Computed values

Pd7Au3In (P1, #1) by r2SCAN meta-GGA -> indium electric field gradient (Vzz) -2.87 ×10²¹ V/m², quadrupole asymmetry parameter for indium 0.54, magnitude of CQ(In) 53.5 MHz, position of the highest-frequency peak in the indium NQR spectrum 8.70 MHz
Ti4NiBi2 (I4/mcm, #140) by r2SCAN meta-GGA -> titanium electric field gradient (Vzz) 2.98 ×10²¹ V/m², quadrupole asymmetry parameter for titanium 0.39, magnitude of CQ(Ti) 17.8 MHz, position of the highest-frequency peak in the titanium NQR spectrum 3.75 MHz, nickel electric field gradient (Vzz) 2.07 ×10²¹ V/m², quadrupole asymmetry parameter for nickel 0.00
Sc6WTe2 (P-62m, #189) by r2SCAN meta-GGA -> tungsten electric field gradient (Vzz) 17.7 ×10²¹ V/m², quadrupole asymmetry parameter for tungsten 0.00, tellurium electric field gradient (Vzz) -2.51 ×10²¹ V/m², quadrupole asymmetry parameter for tellurium 0.00
C7H7MgNO6 (C2/c) by r2SCAN+rVV10 -> nitrogen electric field gradient (Vzz) -8.25 ×10²¹ V/m², quadrupole asymmetry parameter for nitrogen 0.24, magnitude of CQ(N) 4.08 MHz, position of the highest-frequency peak in the nitrogen NQR spectrum 3.30 MHz, magnesium electric field gradient (Vzz) -1.97 ×10²¹ V/m², quadrupole asymmetry parameter for magnesium 0.79
CuVO(SeO3)2 (P21/c) by r2SCAN+rVV10 -> copper electric field gradient (Vzz) -13.5 ×10²¹ V/m², quadrupole asymmetry parameter for copper 0.19, magnitude of CQ(Cu) 72.0 MHz, position of the highest-frequency peak in the copper NQR spectrum 36.2 MHz, vanadium electric field gradient (Vzz) 2.42 ×10²¹ V/m², quadrupole asymmetry parameter for vanadium 0.20
RbTl(SeO4)2 (R-3) by r2SCAN meta-GGA -> selenium electric field gradient (Vzz) -6.09 ×10²¹ V/m², quadrupole asymmetry parameter for selenium 0.00
Sc2TaC3 (C2/m, #12) by r2SCAN meta-GGA -> tantalum electric field gradient (Vzz) -3.68 ×10²¹ V/m², quadrupole asymmetry parameter for tantalum 0.09, magnitude of CQ(Ta) 282 MHz, position of the highest-frequency peak in the tantalum NQR spectrum 60.4 MHz
SrLa2Mn6Ge6 (I4/mmm, #139) by r2SCAN meta-GGA -> strontium electric field gradient (Vzz) -0.60 ×10²¹ V/m², quadrupole asymmetry parameter for strontium 0.00, magnitude of CQ(Sr) 4.39 MHz, position of the highest-frequency peak in the strontium NQR spectrum 0.732 MHz, lanthanum electric field gradient (Vzz) 0.46 ×10²¹ V/m², quadrupole asymmetry parameter for lanthanum 0.00
Cs2PdI2Br4 (I4/mmm, #139) by r2SCAN+rVV10 -> cesium electric field gradient (Vzz) 3.41 ×10²¹ V/m², quadrupole asymmetry parameter for cesium 0.00, magnitude of CQ(Cs) 0.283 MHz, position of the highest-frequency peak in the cesium NQR spectrum 0.061 MHz, iodine electric field gradient (Vzz) 120 ×10²¹ V/m², quadrupole asymmetry parameter for iodine 0.00
Tl2BeBr4 (P21/m) by r2SCAN+rVV10 -> beryllium electric field gradient (Vzz) 0.073 ×10²¹ V/m², quadrupole asymmetry parameter for beryllium 0.29, magnitude of CQ(Be) 0.093 MHz, position of the highest-frequency peak in the beryllium NQR spectrum 0.047 MHz
C16H12Cl3NO3 (P-1, #2) by r2SCAN+rVV10 -> nitrogen electric field gradient (Vzz) -8.19 ×10²¹ V/m², quadrupole asymmetry parameter for nitrogen 0.14, magnitude of CQ(N) 4.05 MHz, position of the highest-frequency peak in the nitrogen NQR spectrum 3.18 MHz
defect chalcopyrite CdGa2Te4 (I-4) by r2SCAN+rVV10 -> cadmium electric field gradient (Vzz) 1.12 ×10²¹ V/m², quadrupole asymmetry parameter for cadmium 0.00, tellurium electric field gradient (Vzz) -27.4 ×10²¹ V/m², quadrupole asymmetry parameter for tellurium 0.69
La2Ir3ZnP4 (P-4m2, #115) by r2SCAN meta-GGA -> lanthanum electric field gradient (Vzz) 3.15 ×10²¹ V/m², quadrupole asymmetry parameter for lanthanum 0.25, magnitude of CQ(La) 15.7 MHz, position of the highest-frequency peak in the lanthanum NQR spectrum 3.34 MHz, zinc electric field gradient (Vzz) -1.14 ×10²¹ V/m², quadrupole asymmetry parameter for zinc 0.00
Na10SrSn12 (I-43m, #217) by r2SCAN meta-GGA -> strontium electric field gradient (Vzz) 0.00 ×10²¹ V/m², tin electric field gradient (Vzz) -9.48 ×10²¹ V/m², quadrupole asymmetry parameter for tin 0.72
CaYP7O20 (C2/c, #15) by r2SCAN meta-GGA -> calcium electric field gradient (Vzz) 2.31 ×10²¹ V/m², quadrupole asymmetry parameter for calcium 0.88, magnitude of CQ(Ca) 2.28 MHz, position of the highest-frequency peak in the calcium NQR spectrum 0.448 MHz, yttrium electric field gradient (Vzz) -1.99 ×10²¹ V/m², quadrupole asymmetry parameter for yttrium 0.09
CaBe2N2 (I4/mcm) by r2SCAN meta-GGA -> calcium electric field gradient (Vzz) -0.72 ×10²¹ V/m², quadrupole asymmetry parameter for calcium 0.00, magnitude of CQ(Ca) 0.713 MHz, position of the highest-frequency peak in the calcium NQR spectrum 0.153 MHz, beryllium electric field gradient (Vzz) 1.22 ×10²¹ V/m², quadrupole asymmetry parameter for beryllium 0.14